HSE06+SOC gives holes in AlVO4 (Cmcm) a 900 K Seebeck coefficient when doped to 1e+18 carriers per cubic centimeter of 756 μV/K, a 900 K Seebeck coefficient when doped to 1e+19 carriers per cubic centimeter of 558 μV/K, a 900 K Seebeck coefficient when doped to 1e+20 carriers per cubic centimeter of 362 μV/K and a 900 K Seebeck coefficient when doped to 1e+21 carriers per cubic centimeter of 180 μV/K.